DFT results

Compound	Symmetry	Method	Result
Li3BiSiO5	Pna21	DFT-r2SCAN	crystal density 4.84 g/cm3; energy relative to the most stable decomposition products 70 meV per atom; cohesive energy per atom 4.81 eV per atom
Ca2PCl	R-3m	DFT-r2SCAN	crystal density 2.40 g/cm3; cohesive energy per atom 4.15 eV per atom
LiCu2F5	Cmcm	DFT-r2SCAN	crystal density 3.98 g/cm3; energy relative to the most stable decomposition products 49 meV per atom; cohesive energy per atom 3.84 eV per atom
Sr16MnCr7Sb8O48	I4/m, No. 87	DFT-HSE06	crystal density 6.07 g/cm3; energy relative to the most stable decomposition products 3 meV per atom